Computed values

DFT (PBE) predicts that Rb₂PbSnBr₆ (space group P4/mmm) has a volume per atom of 41.9 Å3/atom. PET-OMAD-S+D3(BJ) (machine-learned potential) gives NaVSeS (space group P6̄m2) a volume per atom of 16.4 Å3/atom.